Calculated properties

formula & case & method & shortest Sn-Sn distance within the cluster [Å] & shortest distance to a surface S atom [Å] & net Bader charge on the cluster [e] & net Hirshfeld spin moment on the cluster [μB] & adhesion energy against the free cluster frozen in this shape (positive if bound) [eV] \\
\hline
Sn6 adsorbed on single-layer 1T-SnS2 & most stable three-dimensional or standing geometry & r2SCAN+rVV10 & 2.97 & 2.60 & 1.49 & 0.0 & 2.72 \\